* rhombohedral Bi2AsS (R-3m): LDA lowest optical phonon at the zone centre (negative if imaginary) 51.65 cm⁻¹
* Hf4ZrC5 (I4/mmm): PBEsol lowest optical phonon at the zone centre (negative if imaginary) 94.65 cm⁻¹
* YRhAl4Ge2 (R-3m): PET-OMAD-S (machine-learned potential) lowest optical phonon at the zone centre (negative if imaginary) 86.85 cm⁻¹
* trigonal Li2PbF6 (lithium hexafluoroplumbate) (P-31m): PET-MAD-S 1.6 (machine-learned potential) lowest optical phonon at the zone centre (negative if imaginary) 136.3 cm⁻¹
* monoclinic AgSbSe3 (C2/m): PBEsol lowest optical phonon at the zone centre (negative if imaginary) 41.79 cm⁻¹
* rhombohedral Nb3C2 (R-3c): PET-OMat-S (machine-learned potential) lowest optical phonon at the zone centre (negative if imaginary) 160.8 cm⁻¹
* monoclinic Ti2IrSi2 (C2/m): PET-OMAD-S (machine-learned potential) lowest optical phonon at the zone centre (negative if imaginary) 101.8 cm⁻¹
* monoclinic Ga4AlP4Sb (Cm): PBEsol lowest optical phonon at the zone centre (negative if imaginary) 57.85 cm⁻¹
* monoclinic CaBiS2Cl (C2/m): MACE-MPA-0 (machine-learned potential) lowest optical phonon at the zone centre (negative if imaginary) 31.18 cm⁻¹
* monoclinic Ba2Sn3O8 (C2/m): PBEsol lowest optical phonon at the zone centre (negative if imaginary) 92.70 cm⁻¹
* WFe5Al4 (P4/mmm): PBEsol lowest optical phonon at the zone centre (negative if imaginary) 84.90 cm⁻¹
* monoclinic BaAgI3 (C2/m): PBEsol lowest optical phonon at the zone centre (negative if imaginary) 23.67 cm⁻¹
* orthorhombic ScPtAl (Pnma): SevenNet-l3i5 (machine-learned potential) lowest optical phonon at the zone centre (negative if imaginary) 41.34 cm⁻¹
* Ni6Cu5Al (Immm): SevenNet-0 (machine-learned potential) lowest optical phonon at the zone centre (negative if imaginary) 96.88 cm⁻¹
* monoclinic SrCa5S6 (C2/m): PBEsol lowest optical phonon at the zone centre (negative if imaginary) 124.5 cm⁻¹
* Au8Sn (I4/mmm): PBEsol lowest optical phonon at the zone centre (negative if imaginary) 45.41 cm⁻¹